GGA-PBEsol predicts that Ni3N4 [Fd-3m] (remark: without LO-TO splitting) has a highest-frequency Γ mode without LO–TO splitting of 687 cm^-1.